[ωB97M-V//ωB97X-D3(BJ)] homogeneous gas reaction TiBr4 + CH3 → TiBr3 + CH3Br (abstraction route): Eckart tunnelling factor κ at 100 °C for the highest TS = 1.2, Eckart tunnelling factor κ at 200 °C for the highest TS = 1.1, Eckart tunnelling factor κ at 300 °C for the highest TS = 1.1, Eckart tunnelling factor κ at 400 °C for the highest TS = 1.1
[ωB97M-V//ωB97X-D3(BJ)] gas-phase reaction C6H5NH2 + Si(OH)(OSiH3)3 → H2O + Si(OSiH3)3(NHC6H5), second reactant: a molecular model of a lone silanol; surface modeled: silica: Eckart tunnelling factor κ at 100 °C for the highest TS = 2.9, Eckart tunnelling factor κ at 200 °C for the highest TS = 1.9, Eckart tunnelling factor κ at 300 °C for the highest TS = 1.5, Eckart tunnelling factor κ at 400 °C for the highest TS = 1.3
[ωB97M-V//ωB97X-D3(BJ)] gas-phase insertion Pt(MeCp)(CH3)3 + SiCl2 → Pt(SiCl2CH3)(MeCp)(CH3)2: Eckart tunnelling factor κ at 100 °C for the highest TS = 1, Eckart tunnelling factor κ at 200 °C for the highest TS = 1, Eckart tunnelling factor κ at 300 °C for the highest TS = 1, Eckart tunnelling factor κ at 400 °C for the highest TS = 1
[ωB97M-V//ωB97X-D3(BJ)] gas-phase ligand-exchange pathway from Cu(acac)2 + AlH3 to CuH(acac) + AlH2(acac), acac: acetylacetonate: Eckart tunnelling factor κ at 100 °C for the highest TS = 1, Eckart tunnelling factor κ at 200 °C for the highest TS = 1, Eckart tunnelling factor κ at 300 °C for the highest TS = 1, Eckart tunnelling factor κ at 400 °C for the highest TS = 1
[ωB97M-V//ωB97X-D3(BJ)] gas-phase silyl group transfer between Ti(CH3)Cl3 and SiH4 producing Ti(SiH3)Cl3 and CH4: Eckart tunnelling factor κ at 100 °C for the highest TS = 2.1, Eckart tunnelling factor κ at 200 °C for the highest TS = 1.6, Eckart tunnelling factor κ at 300 °C for the highest TS = 1.4, Eckart tunnelling factor κ at 400 °C for the highest TS = 1.2
[ωB97M-V//ωB97X-D3(BJ)] gas-phase reaction SnCl2 + HCOOH → Sn(HCOO)Cl + HCl: Eckart tunnelling factor κ at 100 °C for the highest TS = 1, Eckart tunnelling factor κ at 200 °C for the highest TS = 1, Eckart tunnelling factor κ at 300 °C for the highest TS = 1, Eckart tunnelling factor κ at 400 °C for the highest TS = 1
[ωB97M-V//ωB97X-D3(BJ)] SiCl(CH3)3 + SiCl2 → CH3SiCl(CH3)SiCl2CH3 (insertion, gas phase): Eckart tunnelling factor κ at 100 °C for the highest TS = 1.1, Eckart tunnelling factor κ at 200 °C for the highest TS = 1, Eckart tunnelling factor κ at 300 °C for the highest TS = 1, Eckart tunnelling factor κ at 400 °C for the highest TS = 1
[ωB97M-V//ωB97X-D3(BJ)] gas-phase reaction Mo(CO)5 + B(OH)(OSiH3)2 → MoH(OB(OSiH3)2)(CO)5, second reactant: a molecular model of boron's hydroxyl; surface modeled: silica: Eckart tunnelling factor κ at 100 °C for the highest TS = 3, Eckart tunnelling factor κ at 200 °C for the highest TS = 1.9, Eckart tunnelling factor κ at 300 °C for the highest TS = 1.6, Eckart tunnelling factor κ at 400 °C for the highest TS = 1.4
[ωB97M-V//ωB97X-D3(BJ)] O-atom transfer MoOCl3(g) + CO(g) → MoCl3(g) + CO2(g): Eckart tunneling factor at the highest transition state (100 °C, doublet path) = 1.4, Eckart tunneling factor at the highest transition state (200 °C, doublet path) = 1.2, Eckart tunneling factor at the highest transition state (300 °C, doublet path) = 1.1, Eckart tunneling factor at the highest transition state (400 °C, doublet path) = 1.1
[ωB97M-V//ωB97X-D3(BJ)] gas-phase ligand exchange SiCl4 + Al(N(CH3)2)3 → SiCl3N(CH3)2 + Al(N(CH3)2)2Cl: Eckart tunnelling factor κ at 100 °C for the highest TS = 1, Eckart tunnelling factor κ at 200 °C for the highest TS = 1, Eckart tunnelling factor κ at 300 °C for the highest TS = 1, Eckart tunnelling factor κ at 400 °C for the highest TS = 1
[ωB97M-V//ωB97X-D3(BJ)] the gas-phase ligand exchange TaI5 + SiH3N(CH3)2 → Ta(N(CH3)2)I4 + SiH3I: Eckart tunnelling factor κ at 100 °C for the highest TS = 1, Eckart tunnelling factor κ at 200 °C for the highest TS = 1, Eckart tunnelling factor κ at 300 °C for the highest TS = 1, Eckart tunnelling factor κ at 400 °C for the highest TS = 1
[ωB97M-V//ωB97X-D3(BJ)] gas-phase protolysis Ni(CH2CHCH2)Cp + N2H4 → Ni(CH2CHCH2)(NH2NH) + CpH: Eckart tunnelling factor κ at 100 °C for the highest TS = 1.2, Eckart tunnelling factor κ at 200 °C for the highest TS = 1.1, Eckart tunnelling factor κ at 300 °C for the highest TS = 1.1, Eckart tunnelling factor κ at 400 °C for the highest TS = 1.1
[ωB97M-V//ωB97X-D3(BJ)] the gas-phase silylation SiH3Cl + SiH4 → Si2H6 + HCl: Eckart tunnelling factor κ at 100 °C for the highest TS = 2, Eckart tunnelling factor κ at 200 °C for the highest TS = 1.5, Eckart tunnelling factor κ at 300 °C for the highest TS = 1.3, Eckart tunnelling factor κ at 400 °C for the highest TS = 1.2
[ωB97M-V//ωB97X-D3(BJ)] the gas-phase abstraction Ru(cymene)(tmm) + H → Ru(cyclo[C(CH(CH3)2)CHCHC(CH2)CHCH])(tmm) + H2, cymene: p-cymene, tmm: trimethylenemethane: Eckart tunnelling factor κ at 100 °C for the highest TS = 4.8, Eckart tunnelling factor κ at 200 °C for the highest TS = 2.6, Eckart tunnelling factor κ at 300 °C for the highest TS = 1.9, Eckart tunnelling factor κ at 400 °C for the highest TS = 1.6
[ωB97M-V//ωB97X-D3(BJ)] gas-phase silyl group transfer between Al(CH3)2Cl and SiH2Cl2 producing Al(SiHCl2)(CH3)2 and HCl: Eckart tunnelling factor κ at 100 °C for the highest TS = 1, Eckart tunnelling factor κ at 200 °C for the highest TS = 1, Eckart tunnelling factor κ at 300 °C for the highest TS = 0.99, Eckart tunnelling factor κ at 400 °C for the highest TS = 0.99
[ωB97M-V//ωB97X-D3(BJ)] oxidative addition CuCl(g) + CH3OH(g) → CuH(CH3O)Cl(g): κ_Eckart at 100 °C for the highest TS on the triplet path = 4.5, κ_Eckart at 200 °C for the highest TS on the triplet path = 2.4, κ_Eckart at 300 °C for the highest TS on the triplet path = 1.8, κ_Eckart at 400 °C for the highest TS on the triplet path = 1.5